First-principles data

formula, space group, functional, magnetization M [μB per atom]
BeNiF6, P21/c, r2SCAN+rVV10, 0.00
rock-salt ThSb, -, DFT-PBE, 0.00